Computed values

We ran rev-vdW-DF2 on the decomposition of CH3CH(CH2)O* into CH3CH(CH)O* and H* over Si/Ti-terminated TiSi2(131) in the C54 phase (lattice constants ordered a < b < c) and found that its transition-state C–H bond length for the bond being broken is 1.76 angstrom, its TS imaginary mode frequency with a frozen slab (absolute value) is 930 1/cm, its net Bader charge of the adsorbate at the transition state is -1.67 e and its change in forward activation energy on including zero-point energy is -0.16 eV.

When the point defect Al(i) in alpha-GaN (q = +3) is calculated with HSE06, the smallest eigenvalue of the on-site force-constant matrix of Al is 13.7 eV/Å², the Al self-force constant in the principal direction of intermediate stiffness is 22.1 eV/Å² and the on-site spring constant k_max of aluminum in the direction of greatest stiffness is 22.1 eV/Å².

When gaseous NiCl2(NH3) (name: amminedichloronickel) is calculated with B2GP-PLYP-D3(BJ)//ωB97X-D3(BJ) (remark: the singlet is spin-contaminated, so the true gap may differ much), the Eel(S = 0) − Eel(S = 1) is 0.57 eV.

When wurtzite-structure GaN containing 12.5 at.% beryllium and 12.5 at.% tin relative to total cations (zero stress, one Ga36Be6Sn6N48 special quasirandom structure (SQS)) is calculated with r²SCAN+rVV10 (remark: not checked against measurements), the clamped static relative permittivity perpendicular to the c axis is 10.48 and the εzz (static, z ∥ c) at constant strain is 11.73.

When the reaction HfCp(NMe2)3 → Hf(C5H5)(NMe2)2* + NMe2* (HfCp(NMe2)3 = (cyclopentadienyl)tris(dimethylamido)hafnium) at a full inhibitor layer of CF3COOH (bound by CF3COOH → C2O2F3* + ½ H2; 6.3 per nm²), less one molecule per cell, on bare Ru(0001) surface (slab cell with a surface area of 1.57 nm²) is calculated with rev-vdW-DF2//r²SCAN+rVV10 (remark: not checked against measurements; an unconfirmed saddle; the inhibitors move aside, over an unknown barrier), the transition-state energy referenced to the reactants at infinite separation is 1.37 eV and the transition-state destabilization by the inhibitor (positive if raised), inhibited minus uninhibited surface at their respective best sites is 3.15 eV.

When the point defect Si(Be) in wurtzite BeO (space group P63mc, hexagonal) (charge state +2, free-carrier scattering neglected, defect concentration 1 × 10²⁰ cm⁻³, directionally averaged) is calculated with r²SCAN + T-matrix and Boltzmann transport (remark: this method missed its lab check on dopants that give free carriers; the defect's scattering is probably a little low), the lattice thermal conductivity at 300 K with defect scattering from force-constant changes only is 227 W m⁻¹ K⁻¹.

We ran r2SCAN on an interstitial O2 molecule in amorphous In-Ga-Zn oxide (In:Ga:Zn = 10:1:1) (at a site beside a void where it rests at charge 0 as a triplet O2 molecule, with O bonded to In at 2.61 Å, and O bonded to Zn at 2.40 Å, Fermi level at the conduction band minimum, against O2 gas) (remark: a learned potential made the glass; not checked against measurements, and a related check on crystals missed; without dispersion; one site in one model) and found that its formation energy in charge state 0 is 1.15 eV and its formation energy in charge state -1 is 0.78 eV.

We ran LDA on r²SCAN+rVV10 geometries on an isolated HfO2(111) slab of 5 cation planes constructed from the rhombohedral R3 phase (indexed on a 5.1 × 5.1 × 5.1 Å cell, with 2 H2O taken up on each face per 44 Å² cell, faces named by its polarization as cut) (remark: not checked against measurements; the film left that phase as it relaxed, and what it became depends on the search; sensitive to the arrangement of H) and found that its vacuum level difference between the polar faces (positive minus negative) is 0.00 eV.

We ran r²SCAN+rVV10 on a parallel bilayer of HfSe2 on ZrSe2 with its upper layer shifted 1/6 of the cell's long diagonal from AbC CaB stacking (sites lettered from the bottom, anions in capitals, strained to a common lattice, AbC AbC is at 1/3) (remark: not checked against measurements) and found that its bilayer energy minus that of the AbC AbC stacking sequence is 53.95 meV per unit cell, its distance from the top atomic plane of the lower layer to the bottom atomic plane of the upper layer is 3.463 angstrom and its potential step (top vacuum minus bottom vacuum) is 36.3 mV.

We ran r²SCAN+rVV10 on Cu3 cluster on Ir(111) (most stable structure that is 3D or stands on the surface) and found that its shortest Cu-Cu distance in the cluster is 2.31 angstrom, its min. distance to a surface iridium atom is 2.51 angstrom, its net Bader charge of the cluster is 0.43 e, its cluster-projected net spin moment, Hirshfeld scheme is 0.0 Bohr magnetons and its adhesion energy relative to the free cluster frozen in its supported geometry (positive = bound) is 6.10 eV.

We ran r2SCAN on an O atom (neighbours Ga at 1.89 Å (which has 5 O), Ga at 2.07 Å (5 O), In at 2.09 Å (5 O), In at 2.22 Å (6 O); 3.97 Å from the defect) at an O vacancy (charge +2; the missing O was bonded to 2 In and 1 Ga; nearest metals Ga at 2.1 Å, In at 2.4 Å, In at 2.7 Å, Ga at 3.0 Å and Ga at 3.4 Å) in amorphous In-Ga oxide (In:Ga = 1:2) (remark: such values missed their lab check; a learned potential made the glass) and found that its ¹⁷O NMR quadrupolar coupling parameter C_Q is 1.92 MHz and its electric field gradient asymmetry parameter is 0.51.

We ran r²SCAN+rVV10 with HSE06 band edges on the point defect Si(i) in hexagonal CdSe (optimal growth conditions for doping, Si at 0 eV on a chemical-potential scale where the pure element is 0) (remark: a lower state may be missing; the guest may have taken a host atom's site; an unsure finite-size correction; not checked against measurements) and found that its defect formation energy ΔHD,q (q = +4, EF = EV) is -0.22 eV.

When the gas-phase reaction Pb(OiPr)4 → Pb(OH)(OiPr)3 + propene is calculated with r²SCAN-D4//ωB97M-V (remark: not checked against measurements), the single-step barrier height in enthalpy at 298 K is 222.5 kJ/mol.

When a free pair of neutral helium and rhodium atoms (lowest-lying state found, classical elastic scattering, repulsive part of the interaction, vs. relative kinetic energy) is calculated with scalar-relativistic CCSD(T) (remark: not checked against measurements; less sure, as one determinant describes the pair poorly), the transport cross section at 100 eV is 1.50 Å², the transport cross section at 300 eV is 0.789 Å², the transport cross section at 1000 eV is 0.333 Å² and the transport cross section at 3000 eV is 0.119 Å².

When the gas-phase reaction MoOCl3 + NH3 → MoOCl2(NH2) + HCl is calculated with r²SCAN-D4//PBE0-D3(BJ) (remark: not checked against measurements), the reaction enthalpy at 298 K is 40.6 kJ/mol.

We ran r²SCAN-D4/SMD//B3LYP-D4 on the aqueous-phase reaction of H2O with Si(SiH3)F2-SiH3 (Si cluster model) that breaks the Si-Si bond (competing associative path, not the lowest found, 3 extra explicit waters, pure water) (remark: this method missed its lab check) and found that its Gibbs free energy of activation ΔG‡ at 25 °C for the greatest climb from the reactants or any previously reached minimum is 76.9 kJ/mol.

We ran HSE06 on fluorine incorporated in place of oxygen in a low-density amorphous InGaZnO4 network (mass density 5.24 g/cm³) (Fermi level at the conduction band edge, reference states ½F2 and ½O2, oxygen site with original nearest neighbors Ga (1.82 Å) and In (2.15, 2.19 Å)) (remark: a learned potential made the glass; not checked against measurements; one site in one model) and found that its formation energy in charge state +1 is -0.86 eV.

We ran r²SCAN ΔSCF on r²SCAN+rVV10 geometries on an N atom (in C2H6N; bonded to 2 C, and to Ti of the surface) of the adsorbed product of the step SiMe3(NMe2) → SiMe3* + NMe2* on pristine anatase TiO2(101) (adsorbed at an areal density of 0.86/nm²) (remark: its lab check passed, but had no case like this; the product may have lower forms) and found that its N 1s binding energy (referenced to the vacuum level of the adsorbate-free surface, calibrated to one measured line) is 403.06 eV.

When a 6-atom Mo cluster on the bare, p(2×2)-reconstructed Si(100) surface with buckled dimers (adsorption only, no surface reaction) is calculated with r²SCAN+rVV10 (remark: this method missed its lab check; an atom lies within the surface; may include a change of the surface itself; rests on an intact structure that is metastable against reacting with the surface; the flat form isn't level), the energy of the heaped or upright form less the flat-lying form is -0.07 eV.

We ran transition-state theory on ωB97M-V//r²SCAN+rVV10 on the reaction Ru(PhEt)(Et-chd·H)* + H2 → RuH(PhEt)(Et-chd·H)* + H* (with that H on an atom that held the fragment) on amorphous Al2O3 with 7.2 OH per nm², carrying the product of O-H* + Ru(PhEt)(Et-chd) → O-Ru(PhEt)(Et-chd·H)* (1.11 nm² cell, gas at 10 Pa) (remark: not checked against measurements; a by-product's leaving isn't counted; a lower path may exist; a product has no bond to the surface, and might desorb; one patch of a glass that a learned potential made; other bonds change too; the adsorbed and transition states count from slightly different forms of the surface; the product can fall back, so it assumes a further step that takes 1 s; the reference surface relaxed to a lower form; the slab has a lower form; the surface rearranged as it relaxed; with estimated vibrations) and found that its log10 of the net turnover frequency in s⁻¹ at 150 °C, neglecting competing reactions is -5.5, its log10 of the net turnover frequency in s⁻¹ at 250 °C, neglecting competing reactions is -3.7, its log10 of the net turnover frequency in s⁻¹ at 350 °C, neglecting competing reactions is -2.5 and its log10 of the net turnover frequency in s⁻¹ at 450 °C, neglecting competing reactions is -2.6.

We ran PBE0-D3(BJ) on r²SCAN+rVV10 geometries on one Ar atom in a-Si3N4 (lowest-energy site in one cell, centered 2.28 Å from the nearest atom of the pristine glass, shortest contact Ar–N 2.54 Å) (remark: not checked against measurements; a learned potential made the glass) and found that its solution energy (relative to the free gas, negative if bound) is 2.22 eV.

We ran r²SCAN+rVV10//rev-vdW-DF2 on the surface reaction Ta(NH3)Cl5(ads) → Ta(HCl)(NH2)Cl4(ads) on N-terminated ε-TaN(10-11) (remark: this method puts whole depositions too far uphill) and found that its ΔE_rxn (species adsorbed separately) is 3.14 eV.

When an In atom (with a share of the trapped electrons; neighbours O at 2.09, 2.10, 2.17 and 2.62 Å; nearest metal In at 2.73 Å; 3.89 Å from the defect) at an O vacancy holding one H (charge -1; as H on metal; the missing O was bonded to 1 Ga and 3 Zn; nearest metals Zn at 1.7 Å, Zn at 1.8 Å, Zn at 2.3 Å, Ga at 2.8 Å and In at 3.5 Å) in amorphous In-Ga-Zn oxide (In:Ga:Zn = 1:2:1) is calculated with r2SCAN (remark: such values missed their lab check, which had only other elements; a learned potential made the glass; metals trap two of the electrons, and in HSE06 such forms are almost never as stable as charge +1), the C_Q(¹¹⁵In) is 339 MHz and the electric field gradient asymmetry parameter is 0.83.

When Ta in place of Hf at the 180° domain wall on (100) in polar orthorhombic (Pca21) Hf0.5Zr0.5O2 (with the tetragonal pattern reversed and the polar layers in register, cations ordered in planes that alternate along c, charge +1, defect at (0, 0, 0) of the non-polar parent's cell, one defect per 51 Å² of wall) is calculated with r²SCAN+rVV10, the shortest bond distance around Ta at the energetically preferred domain-wall site is 1.90 angstrom, the QTAIM (Bader) net charge of Ta at its lowest-energy position at the domain wall is 3.04 e, the shortest Ta bond length in the preferred domain is 1.92 angstrom and the Bader charge of Ta in its preferred domain is 3.04 e.